Computed values

compound & space group & system & functional & result \\
\hline
potassium sodium phosphide (KNa2P) & Pmmn & (100) face, 14.7 Å thick film & PBEsol+D3(BJ) & calculated band gap E_g 0.21 eV \\
scandium zirconium silicide (ScZrSi) & P4/nmm & (100) face, 16.0 Å thick film & SOGGA & D(E) averaged from about 0.2 eV below to about 0.2 eV above E_F 0.960 states/eV per atom \\